## trigonal BiLi₂Se₂Br (P3̄m1), pair: Br Se
PET-MAD, in a cluster expansion on structures that the potential relaxed and DFT didn't results
disordering temperature by a learned potential's cluster expansion: 3330 K
share of antisites at 1000 K by a learned potential's cluster expansion: 2.0 %
ordering energy by a learned potential's cluster expansion: 104 meV per atom

## cubic AlHfRu₂ (Fm3̄m), pair: Al Hf
PET-MAD, in a cluster expansion on structures that the potential relaxed and DFT didn't results
disordering temperature by a learned potential's cluster expansion: 1076 K
temperature of full disorder by a learned potential's cluster expansion: 1116 K
share of antisites at 1000 K by a learned potential's cluster expansion: 10.4 %
ordering energy by a learned potential's cluster expansion: 35 meV per atom

## hexagonal Be₂Th₃Si₃H (P6̄2m), pair: Be Si
PET-MAD, in a cluster expansion on structures that the potential relaxed and DFT didn't results
remark: or higher
disordering temperature by a learned potential's cluster expansion: 4000 K
temperature of full disorder by a learned potential's cluster expansion: 4000 K